Computed values

1. unsupported (110) nanosheet comprising 8 cationic layers of t-HfO2 (P42/nmc), indexed on a 3.6 × 3.6 × 5.2 Å cell, with 2 H2O taken up on each face per 26 Å² cell: r2SCAN+rVV10 (remark: not checked against measurements; it may have no barrier to the lower form; sensitive to the arrangement of H; only metastable) magnitude of the difference between its faces' vacuum levels 0.01 eV, change in ionisation energy from the bare film (from the bulk band edge, mean of both faces) -2.26 eV
2. an N vacancy near the interface of Si3N4 on Si(001), 0.3 Å into the amorphous Si3N4 from interface 1, total charge +1, reaction: among the atoms of the N vacancy + H2, a step that breaks H-H and forms Si-H, Si-N and Si-H: r2SCAN + transition-state theory with a kT/h prefactor (remark: one path at one site in one model; a more direct path may be much lower; not checked against measurements) log10 of the zero-point-corrected reverse rate per second (at 125 °C) -15.0, log10 of the zero-point-corrected reverse rate per second (at 400 °C) -3.4
3. Ru(0001) (clean surface), RuO4 adsorbed on a full inhibitor layer of HCOOH (bound by HCOOH → CHO2* + ½ H2; 7.6 per nm²), less one molecule per cell,, 1.57 nm² cell: transition-state theory on r2SCAN+rVV10 (remark: not checked against measurements; the inhibitors move aside, over an unknown barrier; with estimated vibrations) Arrhenius activation energy of molecular desorption (250 °C) 2.59 eV, log10 of the prefactor of molecular desorption in s⁻¹ (250 °C) 17.7, log10 of the rate constant of molecular desorption in s⁻¹ (150 °C) -13.2, log10 of the rate constant of molecular desorption in s⁻¹ (250 °C) -7.2, log10 of the rate constant of molecular desorption in s⁻¹ (350 °C) -3.2
4. the reaction AlCl2F* → AlCl2* + F* on Al-terminated Al3Ti(110): harmonic transition-state theory on rev-vdW-DF2 (remark: this method missed its lab check on barriers) log10 of the forward rate constant in s⁻¹ (200 °C) 6.9, log10 of the forward rate constant in s⁻¹ (300 °C) 8.0, log10 of the forward rate constant in s⁻¹ (400 °C) 8.8, log10 of the backward rate constant in s⁻¹ (300 °C, per site at unit coverages) 11.2, log10 of the reaction probability per collision from the gas (300 °C) 0.0
5. gas-phase reaction GaCl2(NHiPr) → GaCl2 + NHiPr: r2SCAN-D4//PBE0-D3(BJ) (remark: not checked against measurements) bond dissociation enthalpy at 298 K 314.7 kJ/mol
6. a-MoO3 with 4.1 OH/nm² (Mo native oxide model), MoOCl4 adsorbed, 1.46 nm² cell: ωB97M-V//r2SCAN+rVV10 (remark: not checked against measurements; one patch of a glass that a learned potential made) molecular adsorption energy (negative if bound) -0.88 eV
7. cubic STO, Si_i defect: HSE06 (remark: a further charge may be stable; a lower state may be missing; this method missed its lab check) highest stable charge 4 e, lowest stable charge 0.00 e
8. CH3CCHC(CH2)O* on ScSi(010) (Sc/Si termination, cell with c < a < b): optB88-vdW//rev-vdW-DF2 (remark: the same calculation in rev-vdW-DF2 missed its lab check) formation energy (against CH4(g), H2O(g) and H2(g)) 3.42 eV
9. Ir (iridium) [Fm-3m, #225], free-standing (110) slab, 0.68 nm thick,, 5 atomic layers, with 9.5 O atoms/nm² adsorbed in an ordered layer on the top face, 300 K, current along [001]: r2SCAN (remark: not checked against measurements; for the clean film: magnetic here, unlike the bulk, perhaps spuriously; for the clean film: functionals differ widely on its moments) ratio to the clean film's ballistic conductance (along the same crystal direction) 0.526
10. low-density amorphous structure of InGaZnO4 at 5.53 grams per cubic centimetre, O atom (neighbours Ga at 1.84 Å (which has 4 O), Zn at 1.89 Å (4 O), Zn at 1.96 Å (4 O)), defect-free, quenched sample 1, 1 eV broadening, energy scale calibrated to ZnO's measured peak: r2SCAN with a full core hole (remark: such values missed their lab check; a learned potential made the glass) onset of the O K-edge absorption (where the cross-section reaches 0.25 Mb) 532.35 eV, centroid of the O K-edge absorption (over 528 to 548 eV) 538.86 eV, peak energy of the O K-edge absorption (1st of 2 peaks) 534.2 eV, peak energy of the O K-edge absorption (2nd of 2 peaks) 537.4 eV
11. zinc-blende ZnS [F-43m], As on S's site: r2SCAN distance from the As atom to its nearest neighbour, Zn (charge 0) 2.36 Å, displacement of the As atom from the lattice site (charge 0) 0.05 Å
12. hydroxylated α-Al2O3(0001) slab bearing 15.3 bridging OH per square nanometer of surface, band of the antisymmetric deformation of CH3 bonded to O (mixed with the antisymmetric deformation of CH3 bonded to C; 2 modes per cell) at the reacting site after the step O-H* + Hf(MeCp)2Me(OMe) → O-Hf(MeCp)2(OMe)* + CH4, 1.4 nm² cell: rev-vdW-DF2 (remark: such values missed their lab check in r2SCAN+rVV10; the product may have lower forms) harmonic wavenumber (intensity-weighted mean) 1435 cm-1
13. interstitial O in amorphous In-Ga oxide (In:Ga = 3:1), at a site where it rests at charge 0 as a peroxide ion, with O bonded to In at 2.09 Å, In at 2.23 Å, and O bonded to In at 2.20 Å, In at 2.22 Å: r2SCAN (remark: a learned potential made the glass; not checked against measurements, and a related check on crystals missed; the RPA puts such levels lower in energy; one site in one model) transition level below conduction band (0/-2) 0.39 eV
14. gas-phase dissociation nHexNH2⁺ → CH3CH2CH2CH2CH2CH2⁺ (rearranged) + NH2, parent molecule: hexylamine: ωB97M-V//ωB97X-D3(BJ) (remark: not checked against measurements) dissociation energy at 0 K 1.87 eV
15. H-terminated Si(100)-(2×1) (one H per dimer atom), band of the Si-H stretch of SiH bonded to three Si (2 modes per cell) at the reacting site before the step Si-H* + MoO2Cl2 → Si-MoO2Cl* + HCl, 1.2 nm² cell: PBEsol harmonic wavenumber (intensity-weighted mean) 2095 cm-1
16. gas-phase reaction BCl2(NiPr2) → BCl2 + NiPr2: ωB97M-V//PBE0-D3(BJ) (remark: not checked against measurements) bond dissociation enthalpy at 298 K 515.0 kJ/mol, Gibbs energy of reaction at 298 K and 1 bar 454 kJ/mol, Gibbs energy of reaction at 500 K and 1 bar 411 kJ/mol, Gibbs energy of reaction at 700 K and 1 bar 370 kJ/mol
17. non-crystalline Si3N4 with 4.3 surface NH2 and 4.3 surface NH per square nanometer, (cyclopentadienyl)trimethoxohafnium adsorbed on a full inhibitor layer of acetylacetone (enol) (bound by Hacac + NH2* → C5H7O2* + NH3; 3.4 per nm²), less one molecule per cell,, 1.16 nm² cell, gas at 10 Pa: transition-state theory on HSE06-D3(BJ)//r2SCAN+rVV10 (remark: not checked against measurements; one patch of a glass that a learned potential made; the slab has a lower form; with estimated vibrations) log10 of the equilibrium fractional coverage by the intact molecule, ignoring reactions (250 °C) -12.4
18. [Fe(H2O)6]³⁺ + C5H5N ⇌ [Fe(C5H5N)(H2O)5]³⁺ + H2O in water, ligand, in any protonation state: pyridine: PBE0-D3(BJ)/SMD//B3LYP-D4 with 12 explicit outer waters (remark: the same calculation in ωB97M-V/SMD missed its lab check; the method's mean absolute error on like measurements is 2.2 log units) log10 of the binding constant at 25 °C 1.7
19. CH3CH2CH2N(CH3)CH3 adsorbed on the Ni/Si termination of NiSi(111): detailed balance with unit sticking on r2SCAN+rVV10//rev-vdW-DF2 (remark: the same calculation in rev-vdW-DF2 missed its lab check on binding energies) log10 of the desorption rate constant in s⁻¹ (200 °C) 1.7, log10 of the desorption rate constant in s⁻¹ (300 °C) 4.5, log10 of the desorption rate constant in s⁻¹ (400 °C) 6.5
20. SiO2 on Si(110), Si atom (bonded to 4 Si at 2.34 to 2.35 Å; 2.6 Å from the defect's centre; 6.5 Å into the Si from the interface) at interstitial H (charge -1; 8.2 Å into the Si from the interface) in a stack: PBEsol ΔSCF on HSE06 geometries (remark: atoms' shifts narrowly missed their lab check; one small model of the interface; the frozen core made Si's shifts 12% too large in test molecules) core-level Si 2p binding-energy shift (relative to the same atom without the defect) -0.47 eV, initial-state part of the Si 2p shift (relative to the same atom without the defect) -0.44 eV, final-state (screening) part of the Si 2p shift (relative to the same atom without the defect) -0.03 eV
21. Zn(C2H5)2* fragmentation step giving Zn(C2H5)* + C2H5* on an Mo(110) slab: rev-vdW-DF2 (remark: this method puts whole depositions too far uphill) reaction energy (each species adsorbed separately) -0.85 eV
22. polar o-phase ZrO2 with Ce on 12.5% of cation sites, the dopants occupying neighbouring cation planes one after another, perpendicular to the Pca2_1 c axis, stress-free, Zr28Ce4O64 cell, single domain, axis 1 the long one and 3 along the polarization as counted from fluorite: PBEsol (remark: not checked against measurements) elastic constant C11 337 GPa, elastic constant C22 371 GPa, elastic constant C33 362 GPa, elastic constant C23 132 GPa, elastic constant C13 116 GPa, elastic constant C12 144 GPa
23. NH2 on fluorinated β-Ga2O3(010) (2.9 terminal F and 8.7 bridging F per nm²), coverage 0.73 per nm², intact: r2SCAN+rVV10 (remark: the surface is metastable, as it has a lower form) net Bader charge on the adsorbate 0.17 e, vacuum level shift on adsorption -0.69 eV, magnitude of the adsorbate's Hirshfeld spin moment 0.94 μB
24. isolated H⁰–Sn⁰ atom pair, lowest electronic state found, the interaction energy over the bare nuclei's repulsion: scalar-relativistic r2SCAN (remark: not checked against measurements) screening function (1.2 Å apart) 0.00288, screening function (1.3 Å apart) -0.000272, screening function (1.4 Å apart) -0.00261
25. gaseous OsOF3, name: trifluorooxoosmium: ωB97X-D3(BJ) Os-O distance 1.645 Å, Os-F distance (center to ligand) 1.849 Å, smallest F-Os-F angle 84 degrees, largest F-Os-F angle 158 degrees, smallest F-Os-O angle 99 degrees, largest F-Os-O angle 154 degrees
26. CH3CH2CH2 adsorbed on the Co/Si termination of CoSi(100): optB88-vdW//rev-vdW-DF2 (remark: the same calculation in rev-vdW-DF2 missed its lab check) formation energy (against CH4(g) and H2(g)) 1.18 eV
27. (111)-oriented TiN with O on every N site of the next growth layer and H attached to one of every three such O atoms, F atom (bonded to Ti of the surface; one of 2 alike) of reacted F2 (split into 2 × F (on Ti)), coverage 1.08 per nm²: RPBE ΔSCF on r2SCAN+rVV10 geometries (remark: not checked against measurements; an idealized termination; other products may be lower) core-level F 1s binding-energy shift (relative to F bonded to F in gaseous F2, after adding the adsorbate-free surface's work function) -8.66 eV
28. anion dissociation (MoCl2⁻ → MoCl + Cl⁻, gas phase): ωB97M-V//ωB97X-D3(BJ) (remark: not checked against measurements) dissociation energy at 0 K 2.71 eV
29. gas-phase reaction Si(NEt2)(OMe)3 → Si(NEt2)(OMe)2 + OMe: CCSD(T)//PBE0-D3(BJ) (remark: not checked against measurements) bond dissociation enthalpy at 298 K 518.0 kJ/mol
30. hcp Os (20-23)[1-210] symmetric tilt boundary: r2SCAN + Landauer transport (remark: this method missed its lab check; may not be converged) specific resistance 0.746 fΩ m², mean electron reflection probability 51.3 %, Landauer conductance per area 0.6878 ×10¹⁵ S/m²
31. vacant O site in amorphous In–Ga–Zn oxide (In:Ga:Zn = 3:2:1): HSE06 (relaxed in HSE06) (remark: a learned potential made the glass; not checked against measurements) standard deviation over sites of the lowest single-hop barrier (charge +2, the vacancy moves) 0.37 eV
32. O-vacancy defect near the interface of an amorphous Al2O3 film on amorphous In3GaZn2O8, 6.7 Å into the amorphous In3GaZn2O8 from interface 2: HISS (remark: one site in one model; one charge is only metastable; the glass itself may hold the carrier; the defect moves or rebonds away from this site; a lower structure may be missing; the same calculation in HSE06 missed its lab check) transition level above valence band of amorphous In3GaZn2O8 (+2/0) 3.55 eV